At the DFT-r2SCAN level, bismuth at the tungsten position (BiW) in tungsten mononitride (WN) (space group Pm3̄m, No. 221) (chemical potentials bounded by the elemental phases or spontaneous vacancy formation, competing compounds not considered) (remark: not checked against measurements) shows a heat of solution of bulk bismuth at the W-rich limit of 6.62 eV and a heat of solution of bulk bismuth at the N-rich limit of 5.66 eV.
According to ωB97M-V/C-PCM//B3LYP-D4, breaking of the Si-B bond in SiF₃-BH₃⁻ by OH⁻ in aqueous solution, with the anion as a cluster model of boron-doped silicon (3 additional explicit water molecules, 1 M etchant, associative mechanism) (remark: this method missed its lab check; continuum solvation is poor at so high a charge) has a G(reactant complex) − G(separated reactants) at 25 °C of 46.0 kJ mol⁻¹, a Gibbs free energy of the first transition state (Si-O bond formation) relative to the separated reactants at 25 °C of 69.1 kJ mol⁻¹, a Gibbs free energy at 25 °C of adduct intermediate Int1 referenced to the infinitely separated reactants of 28.8 kJ mol⁻¹, a relative free energy of the second transition structure (H transfer) at 25 °C, with the sum of the isolated reactants set to zero of 121.3 kJ mol⁻¹, a Gibbs free energy of the second intermediate (adduct) relative to the separated reactants at 25 °C of 22.1 kJ mol⁻¹ and a TS3 free energy referenced to the free reactants (H transfer, 25 °C) of 20.7 kJ mol⁻¹.
At the DFT (LDA) level, Y/W co-substituted Pca2₁ ZrO₂ (Y on 12.5% of cation sites, W on 6.25% of cation sites) (fully relaxed, one Zr₂₆Y₄W₂O₆₄ SQS, uniform switching through the tetragonal P4_2/nmc structure) (remark: not checked against measurements; the tetragonal structure is distorted) shows an energy barrier for polarization reversal of 23.1 meV per formula unit, an energy difference between the reversed and initial states at fixed dopant positions of -1.2 meV per formula unit and a ferroelectric polarization P_s along c, half of the total reversal 2P_s of 52.7 μC/cm2.
At the optB88-vdW//rev-vdW-DF2 level, AlH(CH₃)₂* → Al(CH₃)₂* + H* on the Al-terminated Al₃Ti(110) surface with 3.6 CH₃CH(CH₃)O/nm² preadsorbed (lateral cell area: 1.4 nm²) (remark: this method puts whole depositions too far uphill; the layer rearranges into a higher form than its reference, and a lower one may exist; an adsorbed state may be short-lived) shows a Δ_rE for separately adsorbed species of -0.61 eV.
According to DFT-r2SCAN, cleavage on the (100) plane of SnO2 (space group P42/mnm) (rutile-type structure, cut between atomic planes 0.53 Å apart, with O outermost on both sides) (remark: on a k-mesh that may miss the band edges) has a calculated E_g (rigid opening δ = 1.05 Å) of 1.57 eV, a calculated E_g (rigid opening δ = 1.4 Å) of 1.60 eV, a calculated E_g (rigid opening δ = 1.9 Å) of 1.60 eV, a calculated E_g (rigid opening δ = 2.6 Å) of 1.66 eV and a calculated E_g (rigid opening δ = 3.6 Å) of 1.71 eV.
According to r2SCAN with semicore states, an O atom (bonded to 3 In and 1 Zn at 2.04 to 2.28 Å) in amorphous InZnO_x (In/Zn = 1/1) (no defects, quench #7) (remark: such values missed their lab check; a learned potential made the glass) has a nuclear quadrupole coupling constant C_Q of ¹⁷O of 2.15 MHz.
According to r2SCAN on r2SCAN+rVV10 geometries, 2H-WSe₂ (space group P63/mmc) with Cl replacing 1% of the Se atoms (3.2×10²⁰ cm⁻³) (layered bulk, neutral dopants in a periodic supercell, undoped r2SCAN+rVV10 lattice parameters, without SOC) (remark: not checked against measurements) has a K→H conduction valley energy at fraction 0.25 relative to the conduction band edge (undoped host) of 0.255 eV, a doping-induced change in the energy of the conduction valley at 0.25 of the way along K→H relative to the CBM of 0.011 eV, an energy of the K valence-band valley below the valence-band maximum in the undoped host of 0.225 eV and a change on doping in the depth of the valence valley at K below the valence band edge of -0.004 eV.
At the PBE0-D3(BJ)/SMD//B3LYP-D4 level, the wet-etch step in which HF in water breaks the Si-Ge bond of the SiGe cluster model Si(GeH₃)(SiH₃)(OH)-GeH₃ (3 additional explicit water molecules, 1 M etchant, associative mechanism) (remark: this method missed its lab check; ωB97M-V's barriers for Ge and SiGe are far above those from measured etch rates) shows a Gibbs energy of activation at 25 °C taken as the largest increase from the reactants or any preceding minimum of 77.7 kJ mol⁻¹ and a log10 of the per-bond transition state theory rate in s⁻¹ at 25 °C in 1 M etchant of -0.8.
According to DFT-r2SCAN, carbon at the oxygen position (CO) in ordered Hf₀.₅Zr₀.₅O₂ (space group Pc, No. 7) (on the O sublattice with 2 Hf and 2 Zr neighbours, average bond length 2.19 Å, total magnetization 0 μB for q = +2 and 1 μB for q = +1, in a metastable structure at q = +2) (remark: one charge is never the lowest (negative U); from an extrapolated curve; such barriers missed their lab check, and real ones can be far lower) has an electron capture barrier E_b (classical, CCD, initial charge state q = +2) of 0.33 eV.
According to DFT-r2SCAN, an O atom (bonded to 1 In and 2 Ga; 2.57 Å from the defect) at interstitial H (charge +1; as a hydroxyl; nearest metals Ga at 2.4 Å, In at 2.8 Å, Ga at 2.8 Å, Ga at 3.0 Å and In at 3.1 Å) in amorphous mixed oxide of indium, gallium and zinc in the atomic proportions 1:4:1 (remark: not checked against measurements; a learned potential made the glass; without the cell's charged background, about 0.2 eV higher per unit of positive charge; with the core hole its sign may differ) has an initial-state O 1s core-level shift (CLS) from the mean O binding energy in the defect-free film of 0.49 eV and a ΔE_B(O 1s, initial state) with respect to the same site in the defect-free cell of 0.18 eV.
At the r2SCAN ΔSCF on r2SCAN+rVV10 geometries level, an O atom (bonded to S, and to Hf of the surface) of intact adsorbed SOCl2 on amorphous HfO2 with 6.7 OH per nm² (coverage 0.84 per nm²) (remark: its lab check passed, but had no case like this; one small patch, and a learned potential made the glass; at best metastable, as a reacted form is lower) shows an O 1s core ionization energy (relative to the vacuum level of the surface with no adsorbate, calibrated using one experimental peak) of 537.51 eV, an E_B(O 1s) − E_B(substrate O 1s) of 3.16 eV, an initial-state component of the O 1s binding energy shift with respect to the substrate line of 2.81 eV and an O 1s final-state shift vs. the substrate line of 0.35 eV.
At the r2SCAN with HSE06 band edges level, platinum at the indium position (PtIn) in ordered In₀.₁₂₅Al₀.₈₇₅N (space group Cm, No. 8) (chemically ordered alloy) (remark: spin-orbit coupling matters here, and is left out; less sure for a partly filled d or f shell; the host's gap may be too narrow) shows a (2+/+) double donor level above the valence band of 0.89 eV, a (2+/+) double donor level below the conduction band of 3.64 eV, a (+/0) donor level above the valence band of 1.66 eV, a (+/0) donor level below the conduction band of 2.87 eV, a (0/−) acceptor level above the valence band of 2.87 eV and a (0/−) acceptor level below the conduction band of 1.66 eV.